{"formula": "WC-type MoP", "case": "+2.4% shear, axes [11-20] and [0001]", "xc": "LDA", "electronic DOS in a window of about ±0.2 eV centered on the Fermi energy [states/eV per atom]": 0.379, "⟨v_F⟩ [10⁵ m/s]": 6.351, "strain energy E_s [meV atom⁻¹]": 4.739, "shear stress component [GPa]": 4.533}
{"formula": "Nb₃Si₂", "sg": "P4/mbm, #127", "case": "under biaxial strain of -1% in the (110) plane", "xc": "r2SCAN", "electronic DOS in a window of about ±0.2 eV centered on the Fermi energy [states/eV per atom]": 0.640, "strain energy E_s [meV atom⁻¹]": 4.263, "average in-plane stress (tensile positive) [GPa]": -4.054}